Calculated properties

Within r²SCAN+rVV10, rutile-structured TiO2 with 4 fluorine substituted for oxygen and 1 missing titanium atom per 16 formula units (lowest in energy of the arrangements tried, relaxed to σ_ij = 0, P1 space group, indexed on the ideal rutile cell with a ≤ b) (remark: this method missed its lab check; the cell is polar, so this may be a frozen ferroelectric's response; undoped rutile TiO2 comes out much too soft) is found to have an a-axis soft-mode frequency of 69 cm^-1, an ω_soft (E ∥ b) of 69 cm^-1, a soft phonon frequency for polarization along c of 68 cm^-1, a proportion of the ionic dielectric response along a arising from the soft phonon of 0.23, a fraction of the b-axis ionic permittivity due to the soft mode of 0.32 and a proportion of the ionic dielectric response along c arising from the soft phonon of 0.40. A Cl atom (in ClMoO2; bonded to Mo) of the adsorbed product of the step MoO2Cl2 → MoO2Cl* + Cl* on bare Cu(111) (coverage 1.14 per nm²) was studied in r²SCAN+rVV10 (remark: the product may have lower forms), where its Cl–Mo bond length equals 2.26 Å and its vertical distance above the highest heavy atom of the adsorbate-free surface equals 3.7 Å. Si–O bond cleavage in Si(OSiH3)2F-OSiH3 (SiO2 cluster model) by HF with HCl in aqueous solution (microsolvated by 3 additional H2O, c(preassociated etchant) = 1 mol/L, associative path) was studied in ωB97M-V/C-PCM//B3LYP-D4 (remark: this method missed its lab check), where its ΔG‡(25 °C, largest rise from reactants or any earlier minimum) equals 74.6 kJ/mol and its log10 of the per-bond transition state theory rate in s⁻¹ at 25 °C with 1 M preformed etchant complex equals -0.3. The reaction Ta-N + H2O → Ta-OH + H-N of one molecule with one Ta-N bond in a-Ta3N5 (breaking one 1.93 Å bond picked so that both TS and product lie low in energy, where the target Ta has 6 bonds to N and the outgoing N has 2 to Ta meeting at 145°) was studied in r²SCAN+rVV10 (remark: barely checked against measurements; a learned potential made the glass; other bonds change too; probably about 0.2 eV too low, to judge by coupled cluster on molecules; the search is unsure in glasses with a metal; the attacked bond doesn't fully break), where its transition-state energy relative to the gas-phase molecule and pristine glass equals -0.44 eV. HfCl4 adsorbed on a full inhibitor layer of pyridine (bound by pyridine → C5H4N* + ½ H2; 4.6 per nm²) on clean Mo(110) (supercell area of 1.54 nm²) was studied in transition-state theory on optB88-vdW//r²SCAN+rVV10 (remark: not checked against measurements; with estimated vibrations), where its log10 of the first-order rate constant for molecular desorption in s⁻¹ at 150 °C equals 12.7. The reaction Hf(NMe2)4 → C8H23HfN4* + H* (by C-H scission; Hf(NMe2)4 = tetrakis(dimethylamido)hafnium) at a full inhibitor layer of acetic acid (bound by AcOH → C2H3O2* + H*; 3.2 per nm²), less one molecule per cell, on bare TiSi2 (C54) (001) (supercell area of 1.57 nm²) was studied in r²SCAN+rVV10 (remark: the slab has a lower form), where its QTAIM charge of the reacting Ti atom at the transition state equals 1.37 e, its QTAIM charge of the reacting Si atom at the transition state equals -0.61 e, its QTAIM charge of the reacting C atom at the transition state equals 0.50 e and its QTAIM charge of the reacting H atom at the transition state equals -0.48 e. Within r2SCAN, a Ga atom (bonded to 4 O; 3.78 Å from the defect) at interstitial H (charge +1; as a hydroxyl; nearest metals Zn at 2.4 Å, Ga at 2.4 Å, In at 2.4 Å, Ga at 2.8 Å and In at 2.8 Å) in amorphous In-Ga-Zn oxide (In:Ga:Zn = 1:2:1) (remark: such values missed their lab check; a learned potential made the glass) is found to have a ⁷¹Ga quadrupolar coupling constant C_Q of 5.1 MHz and a quadrupolar asymmetry parameter η_Q of 0.85. Within r²SCAN-D4//ωB97X-D3(BJ), the Cl⁻ + BCl(PH3)⁺ ion-pair channel of gas-phase BCl2(PH3) under electron impact (remark: not checked against measurements) is found to have a 0 K thermochemical limit for the reaction of 7.79 eV. an isolated pair of neutral Be and Ge atoms (lowest electronic state found, relative to the separate atoms) was studied in scalar-relativistic Hartree-Fock (remark: not checked against measurements), where its interaction energy at a separation of 1.4 Å equals 6.733 eV, its interaction energy at a separation of 1.5 Å equals 4.140 eV, its interaction energy at a separation of 1.6 Å equals 2.343 eV, its interaction energy at a separation of 1.8 Å equals 0.345 eV and its interaction energy at a separation of 2 Å equals -0.664 eV. CH2CHCHCO* on Ru(0001) was studied in rev-vdW-DF2, where its smallest bond length between C of the adsorbate and Ru of the surface equals 2.07 Å, its smallest bond length between O of the adsorbate and Ru of the surface equals 2.07 Å, its longest C-H bond length in the adsorbate equals 1.10 Å, its longest C-C bond length in the adsorbate equals 1.46 Å and its C–O bond distance in the adsorbate equals 1.31 Å. An In atom (neighbours O at 2.06, 2.09, 2.11, 2.13 and 2.17 Å; nearest metal Ga at 2.86 Å; 4.71 Å from the defect) at an O vacancy holding one H (charge 0; as H on metal; the missing O was bonded to 1 In and 3 Zn; nearest metals Zn at 1.9 Å, Zn at 2.2 Å, In at 2.2 Å, Zn at 2.4 Å and Zn at 3.2 Å) in amorphous oxide with a metal composition of In:Ga:Zn = 2:1:3 was studied in r2SCAN (remark: not checked against measurements; a learned potential made the glass; it may ionize in a larger cell; this method's Ga and In couplings were 30 to 70% too small in two measured radicals; the isotropic part lacks core polarization; this form is never the stable one in HSE06), where its isotropic hyperfine constant A_iso of ¹¹⁵In equals 119 MHz, its principal ¹¹⁵In hyperfine coupling constant of least magnitude equals 115 MHz, its ¹¹⁵In hyperfine interaction along the principal axis of second-strongest coupling equals 115 MHz and its principal value of A(¹¹⁵In) with the largest magnitude equals 126 MHz. the gas-phase reaction AsH2Et → AsH2 + Et was studied in ωB97M-V//PBE0-D3(BJ), where its ΔH_diss(298 K) of the bond equals 251.2 kJ/mol, its ΔG_rxn at 298 K and 1 bar equals 198 kJ/mol, its ΔG_rxn at 500 K and 1 bar equals 162 kJ/mol and its ΔG_rxn at 700 K and 1 bar equals 126 kJ/mol. ZrNi2Al5 (space group I4/mmm) was studied in PBEsol (remark: not checked against measurements), where its ballistic-limit conductance per cross-sectional area, current crossing the (001) plane equals 0.302 ×10¹⁵ S/m², its ballistic-limit conductance per cross-sectional area, current crossing the (100) plane equals 0.511 ×10¹⁵ S/m², its ballistic-limit conductance per cross-sectional area, current crossing the (110) plane equals 0.520 ×10¹⁵ S/m², its ballistic-limit conductance per cross-sectional area, current crossing the (101) plane equals 0.498 ×10¹⁵ S/m², its ballistic-limit conductance per cross-sectional area, current crossing the (111) plane equals 0.513 ×10¹⁵ S/m² and its orientation-averaged ballistic conductance per unit area equals 0.448 ×10¹⁵ S/m². An H atom (neighbours Ga at 1.60 Å (which has 3 O), In at 2.18 Å (4 O); nearest O at 2.56 and 2.65 Å) at an O vacancy holding one H (charge +1; as H on metal; the missing O was bonded to 2 In and 1 Ga; nearest metals Ga at 1.8 Å, In at 2.2 Å, In at 2.4 Å, Ga at 3.4 Å and Zn at 3.5 Å) in amorphous In-Ga-Zn oxide (In:Ga:Zn = 3:1:2) was studied in HSE06 on r²SCAN geometries (remark: such values missed their lab check, which had only other elements; a learned potential made the glass), where its ²H quadrupole coupling constant C_Q equals 0.074 MHz and its quadrupolar asymmetry parameter η_Q equals 0.23. the gas-phase dissociative ionization e⁻ + Mo(C2Me2)(CO)4 → Mo(C2Me2)(CO)3⁺ + CO + 2 e⁻ (C2Me2: 2-butyne) was studied in r²SCAN-D4//ωB97X-D3(BJ) (remark: not checked against measurements), where its 0 K thermochemical limit for the reaction equals 9.00 eV. V_O with added F near the a-HfO2/a-InGa3Zn2O8 interface (5.8 Å into the a-HfO2 from interface 1) was studied in HISS (remark: one site in one model; shallow levels aren't counted), where its equilibrium charge state over the entire bandgap of amorphous InGa3Zn2O8 equals 1 e. Within r²SCAN+rVV10, one Ru adatom on free-standing monolayer h-BN with a four-atom hole (one N and its three neighbours) whose 6 rim atoms each carry one H (activated state for permeation through the membrane) is found to have an atom-to-midplane distance of the sheet of 0.49 Å, a Bader charge on the Ru atom of 0.05 e, a Ru magnetic moment (Hirshfeld) of 0.04 Bohr magnetons, a N↑ − N↓ of 0 Bohr magnetons, a minimum Ru–B distance of 2.09 Å and a minimum Ru–N distance of 2.11 Å. YCl3 + BH3 → YHCl2 + BH2Cl (gas-phase ligand exchange) was studied in r²SCAN-D4//ωB97X-D3(BJ) (remark: not checked against measurements), where its molar reaction enthalpy Δ_rH at T = 298 K equals 134.1 kJ/mol. Within HSE06-D3(BJ) on r²SCAN+rVV10 geometries, free-standing monolayer h-BN with a four-atom hole (one N and its three neighbours) whose 6 rim atoms each carry one H (in a periodic sheet of 74 atoms) is found to have a computed gap between the filled and empty levels at Γ of 5.49 eV. A germanium–phosphorus defect pair (GeSi–PSi) in beta-Si3N4 (q = +1) was studied in r2SCAN, where its QTAIM charge of a single N atom 0.8 Å away from the defect centre equals -2.08 e, its QTAIM charge of a single N atom 2.1 Å away from the defect centre equals -2.25 e, its QTAIM charge of a single N atom 2.2 Å away from the defect centre equals -2.10 e, its mean QTAIM charge q(Si) of 2 atoms 2.6 Å from the centre of the defect equals 3.11 e, its Bader charge of one N atom 2.7 Å from the defect center (lower value of the 2 types at that distance) equals -2.27 e and its Bader charge on a single N atom at 2.7 Å from the defect centre, the higher of 2 distinct values there equals -2.09 e. Within r2SCAN, an O atom (bonded to 1 In and 3 Zn; 1.71 Å from the defect) at interstitial H (charge -1; as a hydroxyl; nearest metals Zn at 2.1 Å, In at 2.4 Å, Zn at 2.5 Å, Zn at 2.6 Å and Zn at 2.9 Å) in amorphous oxide with a metal composition of In:Ga:Zn = 5:1:6 (remark: not checked against measurements; a learned potential made the glass; the structure isn't a minimum in HSE06; it may ionize in a larger cell; metals trap two of the electrons, and in HSE06 such forms are almost never as stable as charge +1; includes a lasting rearrangement of the glass; without the cell's charged background, about 0.2 eV higher per unit of positive charge; with the core hole its sign may differ) is found to have an initial-state O 1s core-level binding energy shift relative to the O average in the defect-free film of 0.56 eV and an O 1s binding energy shift in the initial-state approximation, relative to the same atom without the defect of 0.52 eV. the gas-phase reaction SnMe(NMe2)3 + NH3 → Sn(NH2)(NMe2)3 + CH4 was studied in r²SCAN-D4//PBE0-D3(BJ) (remark: not checked against measurements; the barrier from the reactants' complex may be much higher), where its enthalpy of activation, ΔH‡, at T = 298 K for a single step, with separated reactants as the zero of enthalpy equals 141.0 kJ/mol. Within a collision-limit estimate on ωB97M(2)//PBE0-D3(BJ), the gas-phase reaction CdEt → Cd + Et (remark: not checked against measurements; at the collision or kT/h limit) is found to have a log10 k_∞ (s⁻¹), upper bound, 300 °C of 13.1. Within rev-vdW-DF2, P at the Se site of monolayer PdSe2 in the pentagonal phase (free-standing) (remark: such values missed their lab check) is found to have a (+1/0) donor level above the valence band of -0.06 eV, a (+1/0) donor level below the conduction band of 1.45 eV, a CTL (+1/0) w.r.t. vacuum of -5.65 eV, a (0/-1) acceptor level above the valence band of 1.06 eV, a (0/-1) acceptor level below the conduction band of 0.33 eV and a CTL (0/-1) w.r.t. vacuum of -4.54 eV. gaseous SnH2Cl (name: chlorodihydridotin) was studied in ωB97X-D3(BJ), where its Sn–H distance (center to ligand) equals 1.715 Å, its Sn-Cl internuclear distance equals 2.332 Å, its ∠Cl–Sn–H equals 105 deg and its angle subtended at Sn by two H atoms equals 112 deg. gas-phase TaCl4Br fragmenting into TaCl4 and atomic bromine was studied in r²SCAN-D4//ωB97X-D3(BJ) (remark: not checked against measurements), where its bond cleavage energy at 0 K equals 3.11 eV. Within LC-ωPBE, a near-interface Si dangling bond with one Si–Si and two Si–O back bonds in a stack of SiO2 on Si0.75Ge0.25(110) coherently strained to Si (1.4 Å into the amorphous SiO2 from interface 1, total charge 0, reaction: Si• + HCl → Si-Cl + H) (remark: one path at one site in one model; not checked against measurements) is found to have an energy of the initial state with respect to the neutral dangling bond plus free HCl of 0.66 eV, an energy of the transition state with respect to the neutral dangling bond plus free HCl of 1.52 eV, an energy of the final state with respect to the neutral dangling bond plus free HCl of 0.44 eV and a reaction energy referenced to isolated reactants, with the products fully separated of 0.34 eV. A Ge atom (bonded to 4 Ge at 2.45 to 2.47 Å; 8.0 Å into the Ge from the interface) in a stack of nitrided GeO2/Ge(001) was studied in r²SCAN ΔSCF on HSE06 geometries (remark: atoms' shifts narrowly missed their lab check; one small model of the interface), where its E_B − ⟨E_B⟩ for Ge 2p (average taken inside the Ge layer) equals 0.00 eV. Within LAK on r²SCAN geometries, an O atom (bonded to 2 In and 1 Ga at 1.81 to 2.19 Å) in amorphous In-Ga oxide (In:Ga = 2:1) (defect-free, quenched sample 2) (remark: such values missed their lab check; a learned potential made the glass) is found to have a ¹⁷O quadrupolar coupling constant C_Q of 5.82 MHz. F on O's site next to N on O's site in InGaZnO4 (space group P2/m) (Ga and Zn ordered in rows, charge +1, spin 1/2, on the O site with 2 Ga and 2 Zn at a mean 2.03 Å and the O site with 3 In and 1 Zn at a mean 2.12 Å, about Cs symmetry, nucleus: Ga with 4 O at 1.87 to 2.21 Å and 1 N at 1.92 Å, 1.92 Å from the atom with the most spin, mean of 2 alike) was studied in PBEsol on HSE06 geometries (remark: the isotropic part lacks core polarization), where its A_iso(⁶⁹Ga) equals -114 MHz and its ⁶⁹Ga anisotropic hyperfine parameter b (A∥ = a + 2b) equals 1.23 MHz. Within PBEsol, Gd-doped monoclinic HfO2 (P21/c) with Gd on 6.25% of cation sites and charge-compensating vacancies on 1.56% of O sites (Hf30Gd2O63 SQS supercell, one configuration, matched to the polar phase's (001) plane at +2% biaxial strain, own lowest-energy orientation) (remark: not checked against measurements) is found to have a mean static k value at fixed strain of 18.0, an ε_r,⊥ (static, clamped), long axis and twofold axis in the film's plane of 20.4, an average ion-clamped dielectric constant ε_∞ of 4.87, a smallest principal value of ε_r^S (static) of 15.5, an intermediate principal static dielectric constant (strain-clamped) of 18.2 and a highest principal static relative permittivity at constant strain of 20.4. the gas-phase reaction Sc(guan)3 → Sc(guan)2 + guan (guan: N,N'-diisopropyl-2-dimethylamidoguanidinato) was studied in a collision-limit estimate on ωB97M(2)//PBE0-D3(BJ) (remark: not checked against measurements; the functionals disagree widely), where its log10 k_∞ (s⁻¹), upper bound, 200 °C equals -29.2, its log10 k_∞ (s⁻¹), upper bound, 300 °C equals -20.0 and its log10 k_∞ (s⁻¹), upper bound, 400 °C equals -13.6.